Calculated properties

formula  space group  method  computed Eg^dir [eV]
CaB2S4  #82  HSE  4.66
SrZr(BO3)2  #148  HSE  6.49